Computed values

A Te antisite on the Se site in As₂TeSe₂ [C2/m] (Wyckoff 4i, x = 0.14, y = 0, z = 0.97, growth conditions giving the defect its lowest formation energy) was studied in r2SCAN+rVV10 with HSE06 band edges, where its E_form at the VBM (q = 0) equals -0.01 eV. Interstitial O in La2Si2O7 [P1] (in the growth that favours it most) was studied in r2SCAN with HSE06 band edges (remark: further charges may be stable), where its E_form at the VBM (q = +2) equals 1.03 eV.